Ti5VSn3 in P63/mcm by GGA-PBE => unit-cell edge length a 8.229 angstrom, cell length c 5.563 angstrom